DFT results

We ran HSE on Sc substituting for Si complexed with a Si-on-C antisite defect (Sc<sub>Si</sub>–Si<sub>C</sub>) in 4H-silicon carbide in P6<sub>3</sub>mc, hexagonal (4H polytype, charge 0, spin 1/2, on the quasi-cubic site of C and the quasi-cubic site of Si, about C3v symmetry, nucleus: Si with 4 C at 1.90 Å, 3.22 Å from the atom with the most spin) and found that its Voronoi spin population of the atom is 0.004 electrons, its local s-channel spin population (PAW-sphere projection) is 0.003 electrons and its p-projected spin magnetization within the atom's PAW sphere is -0.001 electrons.
We ran HSE on S substituting for O complexed with S substituting for O (S<sub>O</sub>–S<sub>O</sub>) in monoclinic hafnium oxide in P2<sub>1</sub>/c, monoclinic (charge -1, spin 1/2, on the O site with 3 Hf at a mean 2.08 Å and the O site with 3 Hf at a mean 2.08 Å, about C1 symmetry, nucleus: Hf with 7 O at 2.04 to 2.28 Å, 3.35 Å from the atom with the most spin) and found that its Voronoi spin population of the atom is 0.058 electrons, its p-projected spin magnetization within the atom's PAW sphere is 0.001 electrons and its atomic d spin population ρ<sub>d</sub> (PAW sphere) is 0.045 electrons.